compound & symmetry & method & shear modulus [GPa] & Young modulus [GPa] \\
\hline
RbRuOF₄ & P2₁/m & r2SCAN+rVV10 & 23 & 52 \\